Computed values

formula  symmetry  case  theory  result
ordered Sr₀.₇₅Ca₀.₂₅S  R-3m  -  r2SCAN+rVV10  ΔE_f -2.5 eV per atom
ZrCrB₄  P6/mmm  double counting: fixed, kelvin: 600  PBEsol+DMFT at 600 K with a fixed double counting, paramagnetic  paramagnetic DMFT band gap 0.0 eV; effective mass enhancement from dynamical mean-field theory 2.5; DMFT Sommerfeld coefficient per mole of formula units 23.2 mJ/(mol K²); DMFT persistent local moment 1.4 μ_B; DMFT local moment μ_loc (instantaneous) 2.31 μ_B
LiTiIrPd  F-43m  -  r²SCAN  magnetic moment per atom 0.0 μ_B/atom
BiThTe  P4/nmm  -  r2SCAN+rVV10  shear modulus G 32 GPa; Young's modulus 83 GPa
LiMnF4  C2/c  -  r2SCAN+U+rVV10  ΔE_f -2.9 eV per atom
RbTlSnSe₄  I222  -  r²SCAN  calculated density 4.80 g/cm3; energy above the convex hull of competing phases 10 meV per atom; E_coh 2.97 eV per atom
KBa2Nb3O10  I-4m2  -  r²SCAN  calculated lowest direct bandgap 2.28 eV
LiTlO₂  I4₁/amd  -  r2SCANh  calculated bandgap energy 1.2 eV
RhInSn  F-43m  -  r²SCAN  calculated bandgap energy 0.0 eV
MgMnFeO4  Imma  -  r2SCAN+U  ΔE_f -2.2 eV per atom
NaYTc₂O₆  R3  -  r²SCAN  ΔE_f -2.2 eV per atom
K₂Li₄O₃  P4/nmm  -  r²SCAN  shear modulus G 33 GPa; Young's modulus 79 GPa